Calculated properties

At the r2SCAN+rVV10 level, triclinic C18H15Cl6NO5 (P1) shows a nearest-neighbour H–N distance of 1.01 Å, a nearest-neighbour H–O distance of 1.01 Å, a nearest-neighbour C–H distance of 1.08 Å, a nearest-neighbour C–O distance of 1.23 Å, a nearest-neighbour C–N distance of 1.37 Å and a nearest-neighbour spacing d(C–C) of 1.38 Å.

At the r2SCAN shifted to the HSE06 gap+SOC level, cubic K2 O3 Pb2 (I213) shows a n(0) of 2.20, a high-frequency dielectric constant ε∞ of 4.85, an index of refraction at 589 nm of 2.44, a lowest photon energy with direct absorption coefficient α_dir ≥ 1 μm⁻¹ of 1.87 eV, a calculated absorption edge offset above Eg of 0.13 eV and a lowest photon energy with direct absorption coefficient α_dir ≥ 10 μm⁻¹ of 2.96 eV.

At the r²SCAN level, the 119Sn Mössbauer spectrum of Ca3PtGa3Sn2 (P-62m) shows a δ(Sn) relative to CaSnO3 or SnO2 of 2.00 mm/s, a Sn Mössbauer ΔEQ of 2.15 mm/s, an electric field gradient Vzz at Sn of -26.0 ×10²¹ V/m² and a η of the EFG at Sn of 0.00.

At the r²SCAN level, orthorhombic B2 La1 Rh2 (Fddd) shows an electron occupation of the 2p subshell per boron atom of 2.3 and a normalized first moment of the occupied B 2p projected density of states about EF of -3.86 eV.